Simulation summary

Compound & Symmetry & System & Theory & Result \\
\hline
Au1 Hf2 Mn1 & P4/mmm, #123 & 197Au Mössbauer resonance & DFT-r2SCAN & gold quadrupole splitting Δ -1.94 mm/s; electric field gradient (EFG) V$_{zz}$ at gold nuclei -18.3 ×10²¹ V/m²; asymmetry parameter of the electric field gradient at Au 0.00 \\
LaV2Ir2 & I4/mmm & 193Ir Mössbauer spectrum & DFT-r2SCAN & iridium quadrupole splitting Δ -3.50 mm/s; electric field gradient (EFG) V$_{zz}$ at iridium nuclei -22.7 ×10²¹ V/m²; asymmetry parameter of the electric field gradient at Ir 0.00 \\
LaPdAuSn & P63mc & 197Au Mössbauer spectrum & DFT-r2SCAN & gold quadrupole splitting Δ 0.66 mm/s; electric field gradient (EFG) V$_{zz}$ at gold nuclei 6.26 ×10²¹ V/m²; asymmetry parameter of the electric field gradient at Au 0.00 \\
Ga1 Ir1 Mn1 V1 & I-4m2, #119 & 193Ir Mössbauer resonance & DFT-r2SCAN & iridium quadrupole splitting Δ -0.03 mm/s; electric field gradient (EFG) V$_{zz}$ at iridium nuclei -0.164 ×10²¹ V/m²; asymmetry parameter of the electric field gradient at Ir 0.00 \\